1. GeBr4 (space group No. 121), at 6 GPa: r2SCAN+D3(BJ) mean electron mass 0.63 electron masses
2. Zr2SnSSe5 (space group P3m1): DFT (LDA) (remark: doubtful: the gap is so narrow that the bands may be inverted) mean electron mass 0.41 electron masses